Simulation summary

vdW-DF3-opt2 gives HfSe5 (space group #63) an ionisation energy of a free-standing layer of 5.20 eV, a vacuum level difference across the freestanding monolayer of 0.00 eV, a calculated band gap increase from bulk to freestanding monolayer of 0.00 eV, an areal magnetization of an isolated monolayer of 0 μB per nm² and an exfoliation energy per unit area of 18.1 meV/Å².